Q: What does HISS give for the Cd₃HgTe₄(112̄0) surface [P3m1, No. 156] (4.6-Å-thick slab)?
A: The E_vac − E_VBM is 6.16 eV.

Task: estimate the r²SCAN result for the AuCoS₂(112̄0) surface [P6₃/mmc, No. 194] (8.3-Å-thick slab).
Answer: E_vac − E_VBM 5.69 eV